[r2SCAN + harmonic transition-state theory] a Si dangling bond (backed by three Si) near the interface of SiO2 on Si(001), 0.7 Å into the Si from interface 2, total charge 0, reaction: Si-H → bare Si + H in a nearby bond (remark: one path at one site in one model; the products have a lower arrangement; only H's modes are counted; no tunnelling; the same calculation in HSE06 missed its lab check): reverse H/D kinetic isotope effect at 125 °C = 2.1, reverse H/D kinetic isotope effect at 400 °C = 1.7
[r2SCAN + harmonic transition-state theory] SiO2 on pseudomorphic Si0.75Ge0.25(001) with the in-plane lattice constant of Si, Si dangling bond (backed by two Si and one Ge, a model of the Pb1 centre) near the interface, 1.0 Å into the Si0.75Ge0.25 from interface 1, total charge 0, reaction: Si• + H2S → Si-SH + H (remark: one path at one site in one model; an end point may not be fully relaxed; the end is hardly a minimum; only H's modes are counted; no tunnelling; not checked against measurements): reverse H/D kinetic isotope effect at 125 °C = 1.4, reverse H/D kinetic isotope effect at 400 °C = 1.4